Relaxed structures from a DFT study of a free-standing (111) film of 2 cation layers cut from non-polar orthorhombic (Pbcn) HfO2; indexed on a 4.9 × 5.7 × 5.2 Å cell, bare

They can include metastable forms, forms that only their symmetry keeps from distorting, and reference structures, such as a clean host or a free molecule. Many lattices were held, and may come from another functional. Learned potentials proposed many of the starting structures, and made any amorphous part.

A film (8 Hf and 16 O atoms), relaxed in r2SCAN+rVV10:
24
Lattice="7.1478 0 0 -3.3584 6.7313 0 0 0 18.9" pbc="T T F"
O 1.287 1.818 7.009
O 5.486 2.398 7.217
O 0.19 6.526 7.197
O 3.645 5.756 7.466
Hf 1.638 0.059 7.829
Hf 5.262 0.386 7.947
Hf 0.109 2.964 8.172
Hf 4.014 3.67 8.273
O 1.951 3.831 8.648
O -1.325 4.618 8.553
O -0.059 1.166 9.074
O 4.116 1.792 9.143
O 2.128 0.144 9.826
O 1.744 6.249 9.757
O 0.036 3.423 10.347
O 3.909 4.21 10.252
Hf 1.845 4.371 10.627
Hf -1.398 5.078 10.728
Hf 3.956 0.924 10.952
Hf 0.432 1.25 11.071
O 2.214 2.286 11.434
O 5.67 1.515 11.703
O 0.374 5.643 11.683
O -2.575 6.224 11.891
